{"formula": "ordered Al0.25In0.75Se", "sg": "Pm-3m", "xc": "r2SCAN", "formation enthalpy [eV/atom]": -0.48}
{"formula": "AlIn2Se2P2", "sg": "C2/m", "xc": "MACE-MPA-0 (machine-learned potential)", "formation enthalpy [eV/atom]": -0.19}
{"formula": "ordered W0.5Mo0.5SiC2", "sg": "P3m1", "case": "+2% axial strain along [0001] at fixed cross-section", "xc": "HSE06", "calculated band gap [eV]": 0.00}
{"formula": "GaLa4Mg3", "sg": "R-3m", "case": "uniaxially strained by -1.5% along [1-100]", "xc": "MACE-MPA-0 (machine-learned potential)", "volume [Å³/atom]": 29.6}
{"formula": "ordered Mg0.125Zn0.875O", "sg": "P3m1", "case": "+3% biaxial strain parallel to (0001)", "xc": "MACE-MPA-0 (machine-learned potential)", "volume [Å³/atom]": 12.7}
{"formula": "Ga5InN6", "sg": "P3m1", "xc": "PBEsol", "remark": "without LO-TO splitting", "top zone-centre optical mode [1/cm]": 717}
{"formula": "BaLaNi2Sb2", "sg": "P-3m1", "xc": "HSE06", "formation enthalpy [eV/atom]": -0.90}
{"formula": "ordered Mo2CSi0.5Ge0.5", "sg": "P-6m2", "xc": "HSE06", "calculated band gap [eV]": 0.00}
{"formula": "ZrCuSi", "sg": "P-6m2", "xc": "SevenNet-0 (machine-learned potential)", "volume [Å³/atom]": 16.0}
{"formula": "K3ClBr2", "sg": "P-3m1", "case": "at 1 GPa", "xc": "HSE06", "calculated band gap [eV]": 5.88}
{"formula": "MgIrCu2", "sg": "P4/mmm", "xc": "TM", "calculated band gap [eV]": 0.00}
{"formula": "Ba2TiGeO6", "sg": "Fm-3m", "xc": "PBEsol", "formation enthalpy [eV/atom]": -2.76}